First-principles data

Task: estimate the r2SCAN result for off-center O on Al's site in Os2Al3 (I4/mmm) (the 4e Al site).
Answer: relaxation volume V<sub>rel</sub> calculated with a supercell of 245 lattice sites -2.0 Å3, shortest defect–Al distance 1.87 Å, distance of the O defect atom from the centre of its site 1.42 Å and Bader charge of the O defect atom -1.57 e

Q: What does PBE0-D3(BJ) give for the gas-phase reaction ZrCl3(OiPr) → ZrCl2(OiPr) + Cl?
A: The r(Zr-Cl), leaving ligand, reactant geometry is 2.345 Å, the sum of Wiberg-Mayer bond orders to the leaving ligand is 0.97, the relaxed force constant of the dissociating bond is 228 N/m, the Bader charge of the leaving ligand in the reactant is -0.64 e and the non-ZPE-corrected dissociation energy to fragments in their unrelaxed geometries is 514 kJ/mol.

Task: estimate the r2SCAN+rVV10 result for GdScO<sub>3</sub> perovskite (P21/m phase, (001) film, biaxial strain of -2%) (remark: not checked against measurements; 4f levels left out).
Answer: O weight at the valence band maximum (VBM) 0.95, normalized projection of the CBM onto Sc atoms 0.77, normalized projection of the CBM onto Gd atoms 0.14 and normalized projection of the CBM onto O atoms 0.09

Task: estimate the ωB97X-D3(BJ) result for gaseous As(O)H (name: hydridooxoarsenic).
Answer: As Hirshfeld charge 0.40 e, O Hirshfeld charge -0.35 e and H Hirshfeld charge -0.04 e

Q: What does RPBE//rev-vdW-DF2 give for CH<sub>3</sub>CH<sub>2</sub>OH* → CH<sub>2</sub>CH<sub>2</sub>OH* + H* on Rh(111) precovered with 9.9 CO/nm² (1.01 nm² of surface per periodic cell) (remark: the reactant is unbound in this method, so this means little)?
A: The reaction barrier measured from the adsorbed reactant is 1.69 eV.

Task: estimate the RPBE//r2SCAN+rVV10 result for the reaction SiMe3(NMe2) → SiMe3* + NMe2* (SiMe3(NMe2) = (dimethylamino)trimethylsilane) on bare W(110) (1.13 nm² cell) (remark: not checked against measurements).
Answer: energy change of reaction from isolated reactants to adsorbed products -0.32 eV

Task: estimate the harmonic free energies on r2SCAN+rVV10//rev-vdW-DF2 result for N/Co(0001) adlayer system with atomic N (0.85 nm² of surface per periodic cell) (remark: not checked against measurements; rough, and ignores reactions).
Answer: equilibrium coverage at 200 °C and 10 Pa N<sub>2</sub> 0.0 per nm², equilibrium coverage at 300 °C and 10 Pa N<sub>2</sub> 0.0 per nm² and equilibrium coverage at 400 °C and 10 Pa N<sub>2</sub> 0.0 per nm²

Task: estimate the rev-vdW-DF2 result for the surface reaction CH<sub>2</sub>C(CH<sub>2</sub>)NH<sub>2</sub>_ads → CH<sub>2</sub>C(CH<sub>2</sub>)NH_ads + H_ads on single-crystal Cu(111) (remark: not checked against measurements).
Answer: ΔE<sub>r</sub> (each adsorbed species calculated separately) 0.61 eV

Q: What does HSE06 give for an O-vacancy defect near the Al<sub>2</sub>O<sub>3</sub>–4H-SiC(0001) interface (Al<sub>2</sub>O<sub>3</sub>/4H-SiC interface #2 (C-face, (000-1)), 3.1 Å on the amorphous Al<sub>2</sub>O<sub>3</sub> side, bonded to 3 Al) (remark: one site in one model; a nearby site is lower; a lower state of another sort isn't counted; this method missed its lab check)?
A: The fixed-geometry +1 → 0 level above the valence-band edge of 4H-SiC is 2.79 eV, the ionic relaxation energy in charge state 0 after a vertical transition from charge state +1 is 1.26 eV, the fixed-geometry 0 → +1 level above the valence-band edge of 4H-SiC is 0.15 eV, the ionic relaxation energy in charge state +1 after a vertical transition from charge state 0 is 1.38 eV and the ΔQ between the relaxed geometries of charge states +1 and 0 is 2.5 amu^½ Å.

Q: What does PBEsol ΔSCF on r2SCAN+rVV10 geometries give for a surface Al atom (bonded to 3 N, and to C of the adsorbate; level with the adsorbate-free surface's top heavy atom; one of 2 alike) beside intact adsorbed RuCp2 on clean AlN(10-10) (adsorbed at an areal density of 1.08/nm²) (remark: its lab check passed, but had no case like this; partly dissociated, with a bond stretched by over 18%; its calibration, in a metal, may not carry over)?
A: The Al 2p3/2 BE (vs. E<sub>vac</sub> of the adsorbate-free surface, one-point calibration to experiment) is 77.87 eV.

Q: What does r2SCAN-D4/SMD//B3LYP-D4 give for the process CH<sub>3</sub>C(O)OOH + GeF(OH)<sub>2</sub>(SiH<sub>3</sub>) → CH<sub>3</sub>COOH + GeF(OH)<sub>2</sub>(OSiH<sub>3</sub>) in the aqueous phase (in pure water, 1 M undissociated molecules, continuum solvation only) (remark: checked against only a few measurements)?
A: The reaction Gibbs energy Δ<sub>r</sub>G at 25 °C is -417.4 kJ/mol.

Task: estimate the scalar-relativistic CCSD(T) result for an isolated neutral Cu–Pd atom pair (state: lowest found, energy reference: free atoms) (remark: not checked against measurements).
Answer: potential energy of interaction with the atoms 0.9 Å apart 215.5 eV, potential energy of interaction with the atoms 1 Å apart 135.0 eV, potential energy of interaction with the atoms 1.1 Å apart 84.75 eV, potential energy of interaction with the atoms 1.2 Å apart 53.31 eV, potential energy of interaction with the atoms 1.4 Å apart 20.17 eV and potential energy of interaction with the atoms 1.5 Å apart 11.98 eV